Computed values

With rev-vdW-DF2, we obtain for SiCl4 on Si-terminated Mo3Si(110) with 8.9 O atoms per nm² preadsorbed (surface cell area 1.35 nm²) (remark: the layer has a lower arrangement that the search missed) a net atoms-in-molecules (AIM) charge of the adsorbate of 0.02 e, an adsorption-induced work function change of -0.13 eV and a maximum harmonic vibrational wavenumber of the adsorbate of 600 1/cm.